DFT results

crystal	symmetry	functional	formation energy from the elements [eV per atom]
FeNiRh2	I4/mmm, tetragonal	r2SCAN	-0.08